## orthorhombic Zr4C2N (space group Cmmm)
WC results
remark: doubtful: it includes the strain energy of another functional's geometry
energy of mixing ΔE_mix (reference states: Zr4N3 and Zr4C3, both in space group Cmmm): -12.17 meV per atom